Calculated properties

Within ωB97M(2)//PBE0-D3(BJ), the gas-phase reaction GeH3(OH) → GeH2 + H2O (remark: not checked against measurements) is found to have a reaction enthalpy change, ΔH_rxn (298 K) of 169.9 kJ mol⁻¹.